{"formula": "Si: the Si(001) surface with 1 Cl, 1 P, 1 Si and 2 H added, structure 748ef0", "xc": "PBEsol", "energy relative to the starting structure [eV]": -3.64}